DFT results

GGA-PBEsol gives Bi2Ti3ScP2 [#156] a density of states within about 0.2 eV of the Fermi level of 0.722 states/eV per atom, a shear modulus (Hill average) of 41.22 GPa, a Young's modulus (Hill average) of 109.1 GPa, an elastic constant C11 of 132.2 GPa, an elastic constant C12 of 94.05 GPa and an elastic constant C13 of 81.25 GPa.